Calculated properties

Q: What does r²SCAN give for scandium titanium lead nitride (ScTiPbN) (space group P-3m1, No. 164) (P-3m1 order with 0% unlike pairs)?
A: The unit-cell parameter a is 3.271 Å, the lattice parameter c is 14.07 Å, the ρ is 8.003 g/cm3 and the mean distance to the closest neighbouring atom is 2.392 Å.

Q: What does r²SCAN give for In3Ga4P3Sb4 (space group R3m, No. 160) (at 8 GPa)?
A: The unit-cell parameter a is 4.095 Å, the lattice parameter c is 71.43 Å, the ρ is 5.778 g/cm3, the mean distance to the closest neighbouring atom is 2.471 Å, the min. Ga–1NN distance is 2.298 Å and the maximum distance from Ga to its first-shell neighbors is 2.570 Å.

Task: estimate the r²SCAN result for wurtzite-stannite Cu2ZnGeSe4.
Answer: unit-cell parameter a 7.846 Å, lattice parameter b 6.834 Å, lattice parameter c 6.502 Å, ρ 5.535 g/cm3, mean distance to the closest neighbouring atom 2.399 Å and min. Cu–1NN distance 2.393 Å
Experimentally, Cu2ZnGeSe4 (tetragonal) has a density of 5.52 g/cm³ (calculated from X-ray cell).

Q: What does r²SCAN give for Zn2In2GaGe (space group P1) (-0.8% biaxial strain in the (001) plane)?
A: The unit-cell parameter a is 4.030 Å, the lattice parameter b is 5.233 Å, the lattice parameter c is 6.321 Å, the ρ is 7.067 g/cm3, the mean distance to the closest neighbouring atom is 2.668 Å and the min. Ga–1NN distance is 2.650 Å.